DFT results

[DFT (PBE)] InS [P6_3/mmc, no. 194] (remark: doubtful: it includes the strain energy of another functional's geometry): energy relative to the Pnnm structure = 142.8 meV/atom
[SevenNet-0 (machine-learned potential)] pyrite-type FeTe2 (remark: doubtful: it includes the strain energy of another functional's geometry): energy relative to the Pnnm structure = 28.18 meV/atom